DFT results

deposition of solid W from gaseous W(CO)$_6$ and NH$_3$ by W(CO)$_6$ + 6 NH$_3$ → W + 6 HCN + 6 H$_2$O, with all other species gaseous; ωB97M-V with measured sublimation enthalpies (remark: this method missed its lab check); ΔH(298 K) of reaction 5.70 eV